{"compound": "ordered K0.5Na0.5ZnSb", "space_group": "P-3m1", "method": "PET-OMAD-S+D3(BJ) (machine-learned potential)", "elastic constant C44 [GPa]": 16.22, "Poisson's ratio (Hill average)": 0.206, "longitudinal speed of sound in a polycrystal [km/s]": 3.668, "transverse speed of sound in a polycrystal [km/s]": 2.232, "elastic Debye temperature [K]": 249.1}
{"compound": "MnPbAl2", "space_group": "I4/mmm", "method": "r2SCAN", "density of states within about 0.2 eV of the Fermi level [states/eV per atom]": 0.370, "mean Fermi velocity [10⁵ m/s]": 9.641, "spin polarisation near the Fermi level [%]": 6.28, "largest spin moment on one atom [μB]": 4.014}